- (101) surface of α-cristobalite SiO2 with 4.9 Q³ silanols/nm², band of the Si-O stretch of OH bonded to Si (mixed with the motion of the slab's own bonds; bend of OH bonded to Si; the higher in wavenumber of 2 such; 2 modes per cell) at the reacting site after the step O-SiH2I* + H2O → O-SiH2(OH)* + HI (earlier: SiH2I2 binds at O-H and loses I as HI), 1.6 nm² cell: rev-vdW-DF2 (remark: such values missed their lab check in r2SCAN+rVV10; the product may have lower forms) harmonic wavenumber (intensity-weighted mean) 925 cm-1